bare Mo(110), MoOCl4 adsorbed on a full inhibitor layer of butanal (bound by butanal → C4H7O* + ½ H2; 5.9 per nm²), less one molecule per cell,, 1.54 nm² cell, gas at 10 Pa by transition-state theory on rev-vdW-DF2//r2SCAN+rVV10 (remark: not checked against measurements; it binds more strongly between the inhibitors; the adsorbed precursor is ionized, so this holds only at about one per cell; with estimated vibrations) -> log10(equilibrium coverage) of the molecularly adsorbed species at 400 °C, as a fraction of sites and with reactions neglected -1.8
bare TiN(100), WOCl4 adsorbed, 1.16 nm² cell, gas at 10 Pa by transition-state theory on r2SCAN+rVV10 (remark: not checked against measurements) -> log10(equilibrium coverage) of the molecularly adsorbed species at 250 °C, as a fraction of sites and with reactions neglected 0.0